DFT results

According to r2SCAN, Ir$_{3}$S$_{8}$ in R$\bar{3}$, No. 148 has a shear modulus G of 89 GPa and an E-modulus of 216 GPa.
At the r2SCAN's bands fitted to HSE06's (with spin-orbit coupling) level, kermesite (antimony oxysulfide) shows a band gap used in the calculation (HSE06 with spin-orbit coupling) of 1.90 eV.
At the r2SCAN level, Fe5Co3 in Im-3m shows a ΔE$_{f}$ of -0.18 eV/atom.
At the MPB, on r2SCAN with the gap of HSE06 level, Sr$_{4}$In$_{2}$O$_{7}$ in P2$_{1}$/c, No. 14 shows a shortest wavelength with anomalous dispersion in a waveguide of 764 nm.
According to HSE06, Ba$_{3}$SnO$_{5}$ in I4/mcm, No. 140 has a calculated smallest direct gap of 2.90 eV.
According to r2SCAN+rVV10, the (11$\bar{2}$0) CdAlAsSe surface in R3m, No. 160 has a valence band maximum below the vacuum level of 5.79 eV.
At the AMSET without the carriers' screening of phonons (r2SCAN's bands fitted to HSE06's, with spin-orbit coupling) level, spinel CdAl2S4 in Fd-3m shows a μ$_{p}$ at 600 K from AMSET of 7 cm²/(V s), a (S²σ)_max for hole doping (AMSET, T = 600 K) of 17.9 μW/(cm K²), an AMSET-predicted Seebeck coefficient α at n$_{h}$ = 10¹⁹ cm⁻³ and T = 600 K of 542 uV/K, a peak p-type ZT at 600 K with an assumed lattice thermal conductivity of 0.77, a second-best-axis μ$_{p}$ at 600 K computed with AMSET of 7 cm²/(V s) and a polar optical phonon scattering rate of holes in the pure crystal at 600 K of 226.6 per ps.
At the r2SCAN level, the (10$\bar{1}$) Ca$_{2}$PtAg surface in P2$_{1}$/m, No. 11 shows an electron work function of 3.35 eV.
At the r2SCAN level, a (112) slab of CuGaTe$_{2}$ (copper gallium telluride) in P$\bar{4}$m2, No. 115 shows a surface energy per unit area of 0.36 J m-2.
At the HSE06 level, Na$_{2}$HgS$_{2}$ in Pbca, No. 61 shows a calculated smallest direct gap of 3.31 eV and a calculated band gap with SOC of 3.29 eV.
According to HSEsol, CdZn$_{2}$Te$_{3}$ in Imm2, No. 44 has a volume of 29.8 Å³/atom.
At the r2SCAN, intrinsic part, bands filled at 300 K level, Ta6AgAu in Pm-3 (remark: without its moments) shows a SHC for spin along the spin-current direction (r2SCAN) of 60 ħ/e S/cm and an intrinsic spin Hall conductivity calculated with r²SCAN of -772 ħ/e S/cm.
According to rev-vdW-DF2, KAuS in Cmcm has a calculated band gap of 2.05 eV.
According to r2SCAN, Zr$_{3}$Co$_{3}$Tl in Cmcm, No. 63 has a volume of 17.4 Å³/atom.
At the r2SCAN level, defect chalcopyrite zinc indium telluride shows a volume of 34.3 Å³/atom.
According to r2SCAN, FeCo$_{5}$Ga$_{4}$ in R$\bar{3}$m, No. 166 has a bulk modulus B$_{0}$ of 189 GPa.